CH3NHCH* on Ir(111) / rev-vdW-DF2 (remark: this method missed its lab check) / E_form (ref. CH4(g), NH3(g), H2(g)) 0.89 eV
wurtzite AlN, C_N–V_N complex, net charge +1, electron spin 1/2, roughly Cs local symmetry / DD-PBE0 on HSE06 geometries / net unpaired spin on all aluminum atoms combined 0.65 electrons / net unpaired spin on all carbon atoms combined 0.12 electrons / net unpaired spin on all nitrogen atoms combined 0.23 electrons
gas-phase conversion of SiH3N(CH3)2 to SiH2ClN(CH3)2 via protonolysis by HCl with release of H2 / transition-state theory with Eckart tunneling on PW6B95-D3(BJ)//ωB97X-D3(BJ) (remark: the same calculation in ωB97M-V missed its lab check on rates) / log₁₀ of the second-order rate constant (cm³ molecule⁻¹ s⁻¹) in the infinite-pressure limit at 100 °C -28.4 / log₁₀ of the second-order rate constant (cm³ molecule⁻¹ s⁻¹) in the infinite-pressure limit at 200 °C -25.2 / log₁₀ of the second-order rate constant (cm³ molecule⁻¹ s⁻¹) in the infinite-pressure limit at 300 °C -23.1 / log₁₀ of the second-order rate constant (cm³ molecule⁻¹ s⁻¹) in the infinite-pressure limit at 400 °C -21.6
gaseous Si(iPr)F3, name: trifluoro(isopropyl)silane / ωB97M-V//ωB97X-D3(BJ) (remark: not checked against measurements; the ion is at best metastable) / vertical detachment energy of the anion 1.54 eV
Rh in Fm-3m, solute Ni on the (111) surface, unreconstructed, with the B step (close-packed, with a triangular microfacet), on the vicinal (332) surface with terraces 12.3 Å wide, one Ni per 8.0 Å of step, with Ni in place of a step-edge Rh atom / PBEsol / local magnetic moment on Ni 0.0 μB
gaseous SnH(NH2)2, name: diamidohydridotin / ωB97M-V//ωB97X-D3(BJ) / Sn 5p weight in the hole orbital created by vertical ionization 38 % / N 2p weight in the hole orbital created by vertical ionization 31 % / Sn 5s weight in the hole orbital created by vertical ionization 19 % / H 1s weight in the hole orbital created by vertical ionization 9 % / root-mean-square radius of the orbital emptied on vertical ionisation 1.9 Å
yttrium-doped wurtzite Ga0.75Sc0.25N (16.7% of cation sites), stress-free, Ga28Sc12Y8N48 SQS supercell, one configuration / HSE06 (remark: not checked against measurements) / kt^2 16.6 %
reaction Sc(Me-amd)3(g) + 3 Al(CH3)3(g) → Al3Sc(s) + 3 CH3CHNCH3(g) + 9/2 C2H4(g) + 3 HCN(g) + 6 H2(g), Me-amd: N,N'-dimethylacetamidinate / ωB97M-V with measured sublimation enthalpies and rev-vdW-DF2's formation energy of the solid (remark: this method missed its lab check) / ΔH_298K for the reaction 11.97 eV
NaBi in P4/mmm / r2SCAN (remark: without dispersion, so weakly bound layers or chains may lie too far apart; the lattice has imaginary phonons at 295 K in one or more functionals) / unit-cell edge length a 3.404 Å / c lattice constant 4.877 Å [observed: a = 3.46, c = 4.8 Å (L1_0)]
the aqueous equilibrium [MoO4]²⁻ + C2H4O3 ⇌ [MoO3(C2H2O3)]²⁻ + H2O, ligand, in any protonation state: glycolate / ωB97M-V/SMD//B3LYP-D4 with 12 explicit outer waters (remark: not checked against measurements, and ωB97M-V/SMD's mean absolute error on binding constants is 1.8 log units) / log Keq at 25 °C 3.0 / standard reaction Gibbs energy at 25 °C -16.9 kJ mol⁻¹
bond scission in adsorbed CHNH yielding CNH* + H* on the Si/Ti-terminated (131) plane of the C54 polymorph of TiSi2 (Miller indices for a < b < c) / harmonic transition-state theory on optB88-vdW//rev-vdW-DF2 (remark: the same calculation in rev-vdW-DF2 missed its lab check on barriers) / base-10 logarithm of the forward reaction rate constant in s⁻¹ at 200 °C 6.2 / base-10 logarithm of the forward reaction rate constant in s⁻¹ at 300 °C 7.6 / base-10 logarithm of the forward reaction rate constant in s⁻¹ at 400 °C 8.5 / common logarithm of the rate constant of the back reaction in s⁻¹ per site, at 300 °C and unit coverages 9.7
gaseous Hf(NMe2)2(OMe), name: bis(dimethylamido)(methoxo)hafnium / ωB97M-V without VV10//ωB97X-D3(BJ) (remark: not checked against measurements) / isotropic static electronic polarizability 21.5 Å3
gaseous TaI2⁺, triplet, cation of: tantalum diiodide / PBE0-D3(BJ)//ωB97X-D3(BJ) (remark: the singlet is spin-contaminated, so the true gap is probably about twice this) / relative electronic energy of the singlet (triplet = 0) 0.22 eV
the gas-phase reaction MoO2(iPr-amd)2 + H2 → MoO2H(iPr-amd) + HiPr-amd, iPr-amd: N,N'-diisopropylacetamidinato / PBE0-D3(BJ) (remark: not checked against measurements) / apparent enthalpy barrier of the single step at 298 K, relative to infinitely separated reactants 124.7 kJ mol⁻¹ / entropic term ΔS‡ of the one-step barrier at 298 K and 1 bar, measured from separated reactants -134 J/(mol K)
an adlayer of CH on Ru(10-15), 1.35 nm² cell / rev-vdW-DF2 / Φ at 0.7 adsorbates per nm² 4.82 eV / mean Bader charge per adsorbate at 0.7 per nm² -0.59 e / Φ at 3.0 adsorbates per nm² 4.61 eV / mean Bader charge per adsorbate at 3.0 per nm² -0.59 e / Φ at 5.9 adsorbates per nm² 4.43 eV / mean Bader charge per adsorbate at 5.9 per nm² -0.57 e
amorphous HfO2, one Ne atom, at one cell's lowest site, centred 1.71 Å from the nearest atom of the undisturbed glass, closest contact Ne to O 2.43 Å / PBE0-D3(BJ) on r2SCAN+rVV10 geometries (remark: not checked against measurements; a learned potential made the glass; bonds of the glass change) / incorporation energy E_inc (free-gas reference, negative means bound) 1.15 eV